HISS run on amorphous indium gallium zinc oxide (In:Ga:Zn = 10:1:1 in atomic ratio) with interstitial oxygen, site whose q = 0 relaxed structure is a peroxide, In–O distances 2.17 and 2.21 Å to one O and 2.16 and 2.24 Å to its partner, n-type limit with EF at the CBM, ½O2 reservoir (remark: a learned potential made the glass; not checked against measurements, and a related check on crystals missed; one site in one model) finished: defect formation energy, q = -2 = -0.97 eV
rev-vdW-DF2 run on transition state for diffusion of P into the Si-terminated C54-TiSi2(111) surface, axes a < b < c, 1.5 P atoms/nm², between its most stable site up to 2.15 Å deep and that 2.15 to 4.3 Å deep (remark: the clean surface is partly reconstructed; rough, as the saddle is mainly a motion of other atoms; the saddle leads to a state with a displaced host atom) finished: ν⊥(P) (lower of two modes perpendicular to the path, fixed host) = 331 cm-1, P vibrational frequency (higher of two transverse modes, frozen lattice) = 341 cm-1